DFT results

At the r²SCAN level, VNiSi [P-62m] shows a formation energy of -0.62 eV/atom.
According to r2SCAN+D4, Al₄Sb₂Te₃ [Imm2] has a formation energy of -0.40 eV/atom.
According to r²SCAN, LiPd2ScSe2 [I-42d] has a formation energy of -0.99 eV/atom.
At the r²SCAN level, Mg₂CdTeSe₂ [Imm2] shows a formation energy of -1.12 eV/atom.
According to r²SCAN, Hf₅Tl₂B₈ [P-6m2] has a formation energy of -0.84 eV/atom.
At the r²SCAN level, ZrVSi [Pnma] shows a formation energy of -0.78 eV/atom.
At the r²SCAN level, Ti₄C₃N [Pm-3m] shows a formation energy of -1.26 eV/atom.
At the rev-vdW-DF2 level, InSb₃O₆(PO₄)₂ [R-3m] shows a formation energy of -1.73 eV/atom.
At the r²SCAN level, KScTe₂ [I4/mcm] shows a formation energy of -1.33 eV/atom.
According to r²SCAN, YNiIn₂ [Cmcm] has a formation energy of -0.53 eV/atom.
According to r2SCAN+rVV10, MgHgIn₄Se₈ [P-4] has a formation energy of -0.74 eV/atom.
According to r²SCAN, Ba₂BiRuO₆ [P6₃/mmc] has a formation energy of -2.02 eV/atom.
At the r2SCAN+U level, Sr₂MnSbO₆ [I4/m] shows a formation energy of -2.53 eV/atom.
According to r2SCAN+U, CsNiO2 [I-42d] has a formation energy of -1.16 eV/atom.
According to r2SCANh, NaSr₅GeSe₅ [Pm] has a formation energy of -2.00 eV/atom.
According to vdW-DF-cx, CsRbS [F-43m] has a formation energy of -1.10 eV/atom.